amorphous SiO₂ with 4.1 OH per 100 Å² of surface, reaction Ru(tmm)(CO)3 → Ru(tmm)(CO)2* + CO (Ru(tmm)(CO)3 = tricarbonyl(trimethylenemethane)ruthenium) at a full inhibitor layer of 2,2,6,6-tetramethyl-3,5-heptanedione (enol) (bound by Hthd + OH* → C11H19O2* + H2O; 1.4 per nm²), 1.45 nm² supercell | HSE06-D3(BJ)//r2SCAN+rVV10 (remark: not checked against measurements; one patch of a glass that a learned potential made; the reference layer relaxed to a lower form; the slab has a lower form) | ΔE, separated reactants → adsorbed products: 1.30 eV
Cl-transfer step from adsorbed AlCl₂ to the Ru(0001) surface, AlCl₂* → AlCl* + Cl* | RPBE//rev-vdW-DF2 (remark: this method puts whole depositions too far uphill) | reaction energy E_rxn, non-interacting separate adsorbates: -0.34 eV
CCHCHCHCCHCHC(ads) → CCHCHCHC(ads) + CHCHC(ads) on Rh(111) | optB88-vdW//rev-vdW-DF2 (remark: not checked against measurements) | reaction energy E_rxn, non-interacting separate adsorbates: 0.20 eV
the reaction SiFI* → SiF* + I* on Si/Ti-terminated C54-TiSi2(131) (axes a < b < c) | r2SCAN+rVV10//rev-vdW-DF2 (remark: not checked against measurements) | reaction energy E_rxn, non-interacting separate adsorbates: -0.22 eV
O-transfer step from adsorbed CCCHCHCHCO to the Cu(111) surface, CCCHCHCHCO* → CCHCHCHCC* + O* | r2SCAN+rVV10//rev-vdW-DF2 (remark: not checked against measurements) | reaction energy E_rxn, non-interacting separate adsorbates: -0.18 eV
the reaction Si3H8* + F* → SiH3SiH2SiH2* + HF* on Si-terminated IrSi(011) (axes b < a < c) | optB88-vdW//rev-vdW-DF2 (remark: not checked against measurements; an adsorbate has partly split) | reaction energy E_rxn, non-interacting separate adsorbates: -0.21 eV
a-MgSiO₃, reaction Si-O + NH3 → Si-NH2 + H-O of one molecule with one Si-O bond, attack at the Si of one SiO4 unit, 1.63 Å bond taken as typical, leaving O shared by 2 Si with a bridging angle of 125° | rev-vdW-DF2 on r2SCAN+rVV10 geometries (remark: the same calculation in r2SCAN+rVV10 missed its lab check on reaction energies; a learned potential made the glass; other bonds change too; the search is unsure in glasses with a metal) | product-state energy with the free molecule plus empty glass as the zero of energy (negative = more stable): 1.73 eV
amorphous Si₃N₄ film surface with NH₂ and NH site densities of 4.3 and 4.3 nm⁻², respectively, reaction N-H* + Ru(EtCp)2 → N-Ru(EtCp)* + EtCpH (Ru(EtCp)2 = bis(ethylcyclopentadienyl)ruthenium) at a full inhibitor layer of dichlorodimethylsilane (bound by SiMe2Cl2 + H* → SiC2H6Cl* + HCl; 2.6 per nm²), 1.16 nm² supercell | ωB97M-V//r2SCAN+rVV10 (remark: not checked against measurements; its edge-sharing tetrahedra may be unusually reactive; one patch of a glass that a learned potential made; the separated products may be too high; the slab has a lower form) | reaction energy to the fully separated products, referenced to the separated reactants: 2.19 eV
the reaction Rh(CH2CHCH2)3* → Rh(CH2CHCH2)2* + CH2CHCH2* on Si-terminated MnP-type RhSi(011) (axes b < a < c) | rev-vdW-DF2 (remark: this method puts whole depositions too far uphill) | reaction energy E_rxn, non-interacting separate adsorbates: -2.28 eV
amorphous TiO₂ with 4.1 OH per 100 Å² of surface, reaction O-H* + TiCl4 → O-TiCl3* + HCl at a full inhibitor layer of butanethiol (bound by BuSH + OH* → C4H9S* + H2O; 2.7 per nm²), 1.46 nm² supercell | rev-vdW-DF2//r2SCAN+rVV10 (remark: not checked against measurements; one patch of a glass that a learned potential made) | ΔE, separated reactants → adsorbed products: -0.56 eV
reaction W((CH3)3CN)* → W(CH3C(CH2)(CH3)N)* + H* on Si-terminated tetragonal WSi2(112) | RPBE//rev-vdW-DF2 (remark: this method puts whole depositions too far uphill) | reaction energy E_rxn, non-interacting separate adsorbates: 0.26 eV
Al(CH₃)₂* + NiCl₂* → Al(CH₃)₂Cl* + NiCl* step on the (110) surface of NiAl with mixed Al/Ni termination | rev-vdW-DF2 (remark: this method puts whole depositions too far uphill) | reaction energy E_rxn, non-interacting separate adsorbates: -0.04 eV
dissociation of adsorbed P2 into 2 adsorbed P atoms on Ir(111) | rev-vdW-DF2 (remark: not checked against measurements) | reaction energy E_rxn, non-interacting separate adsorbates: -1.22 eV
I-transfer step from adsorbed MoO₂I₂ to the Mo(321) surface, MoO₂I₂* → MoO₂I* + I* | r2SCAN+rVV10//rev-vdW-DF2 (remark: this method puts whole depositions too far uphill) | reaction energy E_rxn, non-interacting separate adsorbates: -0.22 eV
the reaction H2* → 2 H* on W(110) | rev-vdW-DF2 (remark: not checked against measurements) | reaction energy E_rxn, non-interacting separate adsorbates: -1.03 eV
CoH(PF₃)₂* dissociation to Co(PF₃)₂* + H* on the CoAl(110) surface exposing both Al and Co | optB88-vdW//rev-vdW-DF2 (remark: this method puts whole depositions too far uphill) | reaction energy E_rxn, non-interacting separate adsorbates: -0.25 eV
H atom transfer from adsorbed CH₃C(CH₃)NCCH₃ to the Al-terminated θ-CuAl₂(001) surface, leaving CH₃C(CH₂)NCCH₃* | rev-vdW-DF2 (remark: not checked against measurements) | reaction energy E_rxn, non-interacting separate adsorbates: 0.13 eV
amorphous Al₂O₃ with 7.2 OH per 100 Å² of surface, reaction O-H* + MoCp2H2 → O-MoH2(C5H5)* + CpH (MoCp2H2 = bis(cyclopentadienyl)dihydridomolybdenum) at a full inhibitor layer of acetylacetone (enol) (bound by Hacac + OH* → C5H7O2* + H2O; 3.6 per nm²), less one molecule per cell,, 1.11 nm² supercell | r2SCAN+rVV10 (remark: not checked against measurements; one patch of a glass that a learned potential made; the slab has a lower form) | ΔE, separated reactants → adsorbed products: 1.85 eV
CH₂NH₂* → CH₂NH* + H* on the Al-terminated Al₃Ta(110) surface | rev-vdW-DF2 (remark: not checked against measurements) | reaction energy E_rxn, non-interacting separate adsorbates: 0.58 eV
reaction Ti(N(CH3)2)3(Cp)* → Ti(cyclo[CCHCHCHCH])(N(CH3)2)3* + H* on Si-terminated TiSi(210) (axes b < c < a) | optB88-vdW//rev-vdW-DF2 (remark: this method puts whole depositions too far uphill) | reaction energy E_rxn, non-interacting separate adsorbates: -0.99 eV
reaction Al(C2H5)* → Al* + C2H5* on Al/Sc-terminated Al3Sc(111) precovered with 13.8 Al per nm², surface cell area 1.16 nm² | rev-vdW-DF2 (remark: this method puts whole depositions too far uphill) | reaction energy E_rxn, non-interacting separate adsorbates: 0.32 eV
the reaction COH* → CO* + H* on Si-terminated NiSi2(111) | optB88-vdW//rev-vdW-DF2 (remark: not checked against measurements) | reaction energy E_rxn, non-interacting separate adsorbates: -0.71 eV
Si₀.₅Ge₀.₅(100)-(2×1) slab with every dimer atom bonded to a single F, etch step (*Ge)2(*SiF)GeF + F(g) → (*Ge)(*SiF)GeF2 + *Ge• (F• breaking the Ge-Ge back bond), 1.22 nm² surface cell | HSE06-D3(BJ)//r2SCAN+rVV10 with a ωB97M-V cluster correction (remark: not checked against measurements; its electronic state is in doubt; one random arrangement of the alloy) | reaction energy with the separated reactants as the zero of energy: -2.97 eV
Cu₂O(100) surface bearing 5.6 bridging OH groups per nm², representing the native oxide of copper, reaction OH* + H2 → H* + H2O, 1.43 nm² supercell | HSE06-D3(BJ)//r2SCAN+rVV10 (remark: not checked against measurements) | reaction energy to the fully separated products, referenced to the separated reactants: 0.02 eV